Computed values

amorphous InGaO_x (In/Ga = 1/5), O atom (bonded to 2 In and 2 Ga at 1.89 to 2.26 Å), quenched structure 2, no defects
functional: DFT (r2SCAN)
remark: such values missed their lab check; a learned potential made the glass
quadrupole coupling C_Q of ¹⁷O: -2.22 MHz
field-gradient asymmetry η: 0.24

a-InGaZnO4 (cooling rate 3 K/ps), O atom (bonded to 1 In, 1 Ga and 1 Zn at 1.86 to 2.10 Å), quenched structure 5, no defects
functional: HSE06 on r2SCAN geometries
remark: such values missed their lab check; a learned potential made the glass
quadrupole coupling C_Q of ¹⁷O: 2.88 MHz

amorphous multicomponent oxide with In, Ga and Zn cations in a mole ratio of 5:1:3, O atom (bonded to 2 In and 2 Zn at 1.97 to 2.18 Å), quenched structure 2, no defects
functional: DFT (r2SCAN)
remark: such values missed their lab check; a learned potential made the glass
quadrupole coupling C_Q of ¹⁷O: 2.47 MHz
field-gradient asymmetry η: 0.78

amorphous multicomponent oxide with In, Ga and Zn cations in a mole ratio of 3:1:2, O atom (bonded to 3 In and 1 Zn; 3.41 Å from the defect) at interstitial H (charge +1; as a hydroxyl; nearest metals In at 2.6 Å, In at 2.6 Å, In at 2.7 Å, In at 3.1 Å and In at 3.3 Å)
functional: LAK on r2SCAN geometries
remark: such values missed their lab check; a learned potential made the glass
quadrupole coupling C_Q of ¹⁷O: 3.78 MHz

amorphous In-Ga oxide (In:Ga = 3:1), O atom (bonded to 3 In and 1 Ga at 2.10 to 2.27 Å), defect-free, quenched sample 1
functional: LAK on r2SCAN geometries
remark: such values missed their lab check; a learned potential made the glass
quadrupole coupling C_Q of ¹⁷O: 1.95 MHz

amorphous InZnO_x (In/Zn = 1/1), O atom (bonded to 3 In and 1 Zn; 3.64 Å from the defect) at an O vacancy holding one H (charge +1; as H on metal; the missing O was bonded to 3 In and 1 Zn; nearest metals In at 2.0 Å, In at 2.3 Å, In at 2.5 Å, Zn at 2.6 Å and Zn at 2.6 Å)
functional: HSE06 on r2SCAN geometries
remark: such values missed their lab check; a learned potential made the glass
quadrupole coupling C_Q of ¹⁷O: 2.11 MHz

amorphous InGaO_x (In/Ga = 1/1), O atom (bonded to 1 In and 2 Ga at 1.85 to 2.15 Å), quenched structure 3, no defects
functional: LAK on r2SCAN geometries
remark: such values missed their lab check; a learned potential made the glass
quadrupole coupling C_Q of ¹⁷O: 3.81 MHz

amorphous multicomponent oxide with In, Ga and Zn cations in a mole ratio of 4:1:1, O atom (bonded to 2 In and 2 Ga; 3.60 Å from the defect) at interstitial H (charge +1; as a hydroxyl; nearest metals In at 2.4 Å, In at 2.6 Å, In at 2.7 Å, Zn at 2.7 Å and In at 3.1 Å)
functional: DFT (r2SCAN)
remark: such values missed their lab check; a learned potential made the glass
quadrupole coupling C_Q of ¹⁷O: 4.08 MHz
field-gradient asymmetry η: 0.64

amorphous GaZnO_x (Ga/Zn = 2/1), O atom (bonded to 1 Ga and 2 Zn at 1.81 to 2.01 Å), quenched structure 2, no defects
functional: r2SCAN with semicore states
remark: such values missed their lab check; a learned potential made the glass
quadrupole coupling C_Q of ¹⁷O: 3.33 MHz

amorphous InZnO_x (In/Zn = 1/5), O atom (bonded to 4 Zn; 3.74 Å from the defect) at interstitial H (charge -1; as a hydroxyl; nearest metals Zn at 2.3 Å, Zn at 2.3 Å, In at 2.5 Å, Zn at 2.6 Å and Zn at 2.6 Å)
functional: HSE06 on r2SCAN geometries
remark: such values missed their lab check; a learned potential made the glass; it may ionize in a larger cell; metals trap two of the electrons, and in HSE06 such forms are almost never as stable as charge +1; includes a lasting rearrangement of the glass
quadrupole coupling C_Q of ¹⁷O: -2.43 MHz

amorphous InGaO_x (In/Ga = 1/2), O atom (bonded to 1 In and 2 Ga; 3.62 Å from the defect) at interstitial H (charge +1; as a hydroxyl; nearest metals Ga at 2.5 Å, Ga at 2.5 Å, Ga at 2.7 Å, Ga at 3.3 Å and Ga at 3.5 Å)
functional: LAK on r2SCAN geometries
remark: such values missed their lab check; a learned potential made the glass
quadrupole coupling C_Q of ¹⁷O: 4.95 MHz

amorphous GaZnO_x (Ga/Zn = 5/1), O atom (bonded to 3 Ga; 2.78 Å from the defect) (the lower in coupling of 2 such) at an O vacancy holding one H (charge +1; as H on metal; the missing O was bonded to 2 Ga and 1 Zn; nearest metals Ga at 1.9 Å, Ga at 2.0 Å, Ga at 3.2 Å, Ga at 3.3 Å and Zn at 3.5 Å)
functional: LAK on r2SCAN geometries
remark: such values missed their lab check; a learned potential made the glass
quadrupole coupling C_Q of ¹⁷O: 3.45 MHz

non-crystalline Ga2O3, O atom (bonded to 3 Ga; 3.12 Å from the defect) at an O vacancy (charge +2; the missing O was bonded to 3 Ga; nearest metals Ga at 2.1 Å, Ga at 2.4 Å, Ga at 3.0 Å, Ga at 3.2 Å and Ga at 3.5 Å)
functional: LAK on r2SCAN geometries
remark: such values missed their lab check; a learned potential made the glass; the structure isn't a minimum in HSE06; includes a lasting rearrangement of the glass
quadrupole coupling C_Q of ¹⁷O: 4.71 MHz

amorphous multicomponent oxide with In, Ga and Zn cations in a mole ratio of 1:2:1, O atom (bonded to 3 Ga; 1.87 Å from the defect) at interstitial H (charge +1; as a hydroxyl; nearest metals Ga at 2.4 Å, Ga at 2.4 Å, Ga at 2.7 Å, Ga at 2.8 Å and Ga at 3.2 Å)
functional: DFT (r2SCAN)
remark: such values missed their lab check; a learned potential made the glass; includes a lasting rearrangement of the glass; the sign means little, as η is near 1
quadrupole coupling C_Q of ¹⁷O: -4.72 MHz
field-gradient asymmetry η: 0.91

amorphous InZnO_x (In/Zn = 1/3), O atom (bonded to 2 In and 2 Zn; 2.90 Å from the defect) at an O vacancy (charge +2; the missing O was bonded to 2 In and 2 Zn; nearest metals In at 1.6 Å, Zn at 2.8 Å, In at 2.8 Å, Zn at 3.2 Å and Zn at 3.2 Å)
functional: HSE06 on r2SCAN geometries
remark: such values missed their lab check; a learned potential made the glass; includes a lasting rearrangement of the glass
quadrupole coupling C_Q of ¹⁷O: 3.47 MHz

amorphous multicomponent oxide with In, Ga and Zn cations in a mole ratio of 2:1:3, O atom (bonded to 1 In, 1 Ga and 2 Zn; 2.99 Å from the defect) at interstitial H (charge -1; as H on metal; nearest metals Zn at 1.6 Å, Zn at 1.9 Å, Zn at 2.8 Å, Zn at 3.0 Å and In at 3.1 Å)
functional: LAK on r2SCAN geometries
remark: such values missed their lab check; a learned potential made the glass; the structure isn't a minimum in HSE06; usually not the lowest form at this charge
quadrupole coupling C_Q of ¹⁷O: -3.47 MHz

amorphous multicomponent oxide with In, Ga and Zn cations in a mole ratio of 1:3:2, O atom (bonded to 2 Ga and 1 Zn at 1.86 to 2.04 Å), quenched structure 1, no defects
functional: HSE06 on r2SCAN geometries
remark: such values missed their lab check; a learned potential made the glass
quadrupole coupling C_Q of ¹⁷O: -3.53 MHz

amorphous In-Ga oxide (In:Ga = 2:1), O atom (bonded to 3 In and 1 Ga; 2.99 Å from the defect) at an O vacancy (charge 0; the missing O was bonded to 4 In; nearest metals In at 1.9 Å, In at 2.1 Å, In at 2.2 Å, In at 2.6 Å and In at 3.6 Å)
functional: LAK on r2SCAN geometries
remark: such values missed their lab check; a learned potential made the glass; it may ionize in a larger cell
quadrupole coupling C_Q of ¹⁷O: 1.98 MHz

amorphous multicomponent oxide with In, Ga and Zn cations in a mole ratio of 1:1:4, O atom (bonded to 4 Zn; 2.08 Å from the defect) at interstitial H (charge +1; as a hydroxyl; nearest metals Zn at 2.3 Å, Zn at 2.4 Å, Zn at 2.5 Å, Zn at 2.6 Å and In at 2.7 Å)
functional: DFT (r2SCAN)
remark: such values missed their lab check; a learned potential made the glass
quadrupole coupling C_Q of ¹⁷O: 1.93 MHz
field-gradient asymmetry η: 0.86

amorphous multicomponent oxide with In, Ga and Zn cations in a mole ratio of 4:2:3, O atom (bonded to 4 In; to 3 In without the defect; 2.69 Å from the defect) at an O vacancy holding one H (charge -1; as H on metal; the missing O was bonded to 3 In; nearest metals In at 1.7 Å, In at 2.1 Å, In at 2.3 Å, Ga at 3.0 Å and Zn at 3.1 Å)
functional: DFT (r2SCAN)
remark: such values missed their lab check; a learned potential made the glass; it may ionize in a larger cell; metals trap two of the electrons, and in HSE06 such forms are almost never as stable as charge +1
quadrupole coupling C_Q of ¹⁷O: -1.97 MHz
field-gradient asymmetry η: 0.89

amorphous multicomponent oxide with In, Ga and Zn cations in a mole ratio of 1:1:2, O atom (bonded to 2 In and 1 Ga at 1.84 to 2.06 Å), quenched structure 2, no defects
functional: LAK on r2SCAN geometries
remark: such values missed their lab check; a learned potential made the glass
quadrupole coupling C_Q of ¹⁷O: 5.86 MHz

amorphous multicomponent oxide with In, Ga and Zn cations in a mole ratio of 2:1:1, O atom (neighbours Zn at 1.92 Å (which has 4 O), Zn at 1.95 Å (4 O), In at 2.15 Å (6 O), Ga at 2.19 Å (5 O); 3.09 Å from the defect) at an O vacancy holding one H (charge +1; as H on metal; the missing O was bonded to 1 Ga and 2 Zn; nearest metals Ga at 1.9 Å, Zn at 2.0 Å, Zn at 2.8 Å, Zn at 3.0 Å and Zn at 3.3 Å)
functional: LAK on r2SCAN geometries
remark: such values missed their lab check; a learned potential made the glass
quadrupole coupling C_Q of ¹⁷O: 1.92 MHz
field-gradient asymmetry η: 0.72

amorphous multicomponent oxide with In, Ga and Zn cations in a mole ratio of 2:1:2, O atom (bonded to 1 In, 1 Ga and 1 Zn at 1.88 to 2.09 Å), quenched structure 1, no defects
functional: r2SCAN with semicore states
remark: such values missed their lab check; a learned potential made the glass
quadrupole coupling C_Q of ¹⁷O: 4.30 MHz

amorphous In-Zn oxide (In:Zn = 5:1), O atom (bonded to 4 In at 2.17 to 2.31 Å) (the lower in coupling of 2 such), defect-free, quenched sample 2
functional: HSE06 on r2SCAN geometries
remark: such values missed their lab check; a learned potential made the glass
quadrupole coupling C_Q of ¹⁷O: -2.55 MHz

non-crystalline In2O3, O atom (bonded to 4 In; 2.87 Å from the defect) at interstitial H (charge -1; as H on metal; nearest metals In at 1.8 Å, In at 2.0 Å, In at 3.1 Å, In at 3.4 Å and In at 3.4 Å)
functional: LAK on r2SCAN geometries
remark: such values missed their lab check; a learned potential made the glass; usually not the lowest form at this charge; includes a lasting rearrangement of the glass
quadrupole coupling C_Q of ¹⁷O: 2.66 MHz

amorphous In-Ga-Zn oxide (In:Ga:Zn = 1:3:6), O atom (bonded to 2 Ga and 1 Zn; 2.87 Å from the defect) at interstitial H (charge -1; as a hydroxyl; nearest metals Zn at 2.5 Å, Zn at 2.6 Å, Zn at 2.7 Å, Ga at 2.8 Å and Ga at 2.8 Å)
functional: LAK on r2SCAN geometries
remark: such values missed their lab check; a learned potential made the glass; metals trap two of the electrons, and in HSE06 such forms are almost never as stable as charge +1; the sign means little, as η is near 1
quadrupole coupling C_Q of ¹⁷O: 4.97 MHz

amorphous multicomponent oxide with In, Ga and Zn cations in a mole ratio of 5:1:6, O atom (bonded to 2 In and 2 Zn; 3.22 Å from the defect) at interstitial H (charge -1; as a hydroxyl; nearest metals Zn at 2.5 Å, In at 2.6 Å, In at 2.6 Å, Ga at 2.7 Å and Zn at 2.9 Å)
functional: DFT (r2SCAN)
remark: such values missed their lab check; a learned potential made the glass; it may ionize in a larger cell; metals trap two of the electrons, and in HSE06 such forms are almost never as stable as charge +1
quadrupole coupling C_Q of ¹⁷O: -3.63 MHz
field-gradient asymmetry η: 0.86

amorphous multicomponent oxide with In, Ga and Zn cations in a mole ratio of 2:2:1, O atom (bonded to 2 In and 2 Zn at 1.93 to 2.31 Å), quenched structure 1, no defects
functional: LAK on r2SCAN geometries
remark: such values missed their lab check; a learned potential made the glass
quadrupole coupling C_Q of ¹⁷O: 2.77 MHz

amorphous multicomponent oxide with In, Ga and Zn cations in a mole ratio of 3:2:1, O atom (bonded to 1 In and 2 Ga; 3.32 Å from the defect) at an O vacancy (charge 0; the missing O was bonded to 3 In and 1 Ga; nearest metals In at 1.4 Å, Ga at 2.1 Å, In at 2.3 Å, In at 2.6 Å and Zn at 3.3 Å)
functional: DFT (r2SCAN)
remark: such values missed their lab check; a learned potential made the glass; it may ionize in a larger cell
quadrupole coupling C_Q of ¹⁷O: 6.03 MHz
field-gradient asymmetry η: 0.77

amorphous multicomponent oxide with In, Ga and Zn cations in a mole ratio of 10:1:1, O atom (bonded to 4 In; 2.27 Å from the defect) at interstitial H (charge -1; as a hydroxyl; nearest metals In at 2.4 Å, In at 2.5 Å, In at 2.5 Å, In at 2.6 Å and In at 3.1 Å)
functional: HSE06 on r2SCAN geometries
remark: such values missed their lab check; a learned potential made the glass; it may ionize in a larger cell; metals trap two of the electrons, and in HSE06 such forms are almost never as stable as charge +1; includes a lasting rearrangement of the glass
quadrupole coupling C_Q of ¹⁷O: 2.30 MHz

amorphous multicomponent oxide with In, Ga and Zn cations in a mole ratio of 2:3:1, O atom (bonded to 2 In, 1 Ga and 1 Zn; to 1 In, 1 Ga and 1 Zn without the defect; 3.42 Å from the defect) at an O vacancy holding one H (charge -1; as H on metal; the missing O was bonded to 1 In, 2 Ga and 1 Zn; nearest metals Zn at 1.5 Å, Ga at 1.8 Å, Ga at 2.1 Å, Zn at 2.6 Å and In at 3.6 Å)
functional: LAK on r2SCAN geometries
remark: such values missed their lab check; a learned potential made the glass; metals trap two of the electrons, and in HSE06 such forms are almost never as stable as charge +1
quadrupole coupling C_Q of ¹⁷O: 3.15 MHz

amorphous GaZnO_x (Ga/Zn = 1/1), O atom (bonded to 1 Ga and 3 Zn; 2.90 Å from the defect) at an O vacancy holding one H (charge +1; as H on metal; the missing O was bonded to 2 Ga and 2 Zn; nearest metals Ga at 1.8 Å, Zn at 2.0 Å, Ga at 2.5 Å, Zn at 2.7 Å and Zn at 2.9 Å)
functional: HSE06 on r2SCAN geometries
remark: such values missed their lab check; a learned potential made the glass
quadrupole coupling C_Q of ¹⁷O: -2.34 MHz